{"compound": "amorphous InGaZnO4 (cooled at 3 K/ps)", "system": "O atom (bonded to 1 In, 1 Ga and 1 Zn; 3.31 Å from the defect) at interstitial H (charge -1; as H on metal; nearest metals Zn at 1.6 Å, Zn at 1.8 Å, Ga at 3.0 Å, Zn at 3.4 Å and Zn at 3.4 Å)", "method": "HSE06 on r2SCAN geometries", "remark": "such values missed their lab check; a learned potential made the glass; usually not the lowest form at this charge; includes a lasting rearrangement of the glass", "electric quadrupole coupling constant C_Q of the O-17 nucleus [MHz]": 4.46}